Computed values

ωB97M-V/SMD//B3LYP-D4 run on first transition state in the aqueous oxidation of the Si-H bond of SiH2(OH)-H by H2O2, 3 further explicit waters, etchant at 1 mol/L, multistep oxidation; at this point: Si-O forms and 2 H transfers finished: Si-H Wiberg bond order (bond to the leaving group) = 0.88, intrinsic atomic orbital charge on the central Si = 1.01 e, intrinsic atomic orbital charge on the leaving H = -0.23 e, Si-O Wiberg bond order (forming bond) = 0.42
ωB97M-V/SMD//B3LYP-D4 run on intermediate in the aqueous cleavage of the Si-H bond of SiH(GeH3)2-H (a cluster model of SiGe) by HF2⁻ with NH4⁺, 3 further explicit waters, etchant at 1 mol/L, its parts already together, associative path; at this point: adduct finished: Si-H Wiberg bond order (bond to the leaving group) = 0.90, intrinsic atomic orbital charge on the central Si = 0.61 e, intrinsic atomic orbital charge on the leaving H = -0.18 e, Si-F Wiberg bond order (new bond) = 0.31
ωB97M-V/SMD//B3LYP-D4 run on second intermediate in the aqueous cleavage of the Si-H bond of SiH2(NH2)-H (a cluster model of hydrogen-rich nitride or polysilazane) by HF2⁻, 3 further explicit waters, etchant at 1 mol/L, associative path; at this point: adduct finished: Si-H Wiberg bond order (bond to the leaving group) = 0.81, intrinsic atomic orbital charge on the central Si = 1.07 e, intrinsic atomic orbital charge on the leaving H = -0.30 e
ωB97M-V/SMD//B3LYP-D4 run on second intermediate in the aqueous cleavage of the Si-H bond of SiH2(NH2)-H (a cluster model of hydrogen-rich nitride or polysilazane) by HF, 3 further explicit waters, etchant at 1 mol/L, associative path; at this point: adduct finished: Si-H Wiberg bond order (bond to the leaving group) = 0.84, intrinsic atomic orbital charge on the central Si = 1.01 e, intrinsic atomic orbital charge on the leaving H = -0.25 e
ωB97M-V/SMD//B3LYP-D4 run on intermediate in the aqueous cleavage of the Si-H bond of SiH2(GeH3)-H (a cluster model of SiGe) by HF2⁻ with NH4⁺, 3 further explicit waters, etchant at 1 mol/L, its parts already together, associative path; at this point: adduct finished: Si-H Wiberg bond order (bond to the leaving group) = 0.90, intrinsic atomic orbital charge on the central Si = 0.72 e, intrinsic atomic orbital charge on the leaving H = -0.19 e, Si-F Wiberg bond order (new bond) = 0.32
ωB97M-V/SMD//B3LYP-D4 run on transition state in the aqueous oxidation of the Si-H bond of SiH-H on an edge of a ten-atom cage cut from silicon and capped with H, as on a (100) face (a cluster model of silicon) by H2O2 with HF, 3 further explicit waters, etchant at 1 mol/L, its parts already together, one-step oxidation; at this point: Si-O forms, H-O forms, Si-H breaks, O-O breaks and 4 H transfers finished: Si-H Wiberg bond order (bond to the leaving group) = 0.71, intrinsic atomic orbital charge on the central Si = 0.53 e, intrinsic atomic orbital charge on the leaving H = -0.12 e, Si-O Wiberg bond order (forming bond) = 0.39
ωB97M-V/SMD//B3LYP-D4 run on transition state in the aqueous cleavage of the Si-H bond of Si(SiH3)3-H (a cluster model of silicon) by HF, no further explicit waters, etchant at 1 mol/L, direct path with no adduct; at this point: Si-F forms, Si-H breaks and H transfer finished: Si-H Wiberg bond order (bond to the leaving group) = 0.35, intrinsic atomic orbital charge on the central Si = 0.31 e, intrinsic atomic orbital charge on the leaving H = -0.03 e, Si-F Wiberg bond order (forming bond) = 0.16
ωB97M-V/SMD//B3LYP-D4 run on first intermediate in the aqueous oxidation of the Si-H bond of Si(SiH3)2(OH)-H (a cluster model of silicon) by H2O2 with HCl, 3 further explicit waters, etchant at 1 mol/L, its parts already together, multistep oxidation; at this point: adduct finished: Si-H Wiberg bond order (bond to the leaving group) = 0.93, intrinsic atomic orbital charge on the central Si = 0.58 e, intrinsic atomic orbital charge on the leaving H = -0.12 e